First-principles data

Formula, Space group, Theory, Average Cr-site bond length (8 nearest neighbors) [Å]
Cr10 W1, C2/m, r²SCAN, 2.479
Co2 Cr1 Se4, C2/m, r²SCAN, 2.626
Cr1 Hf2, C2/m, GGA-PBEsol, 2.745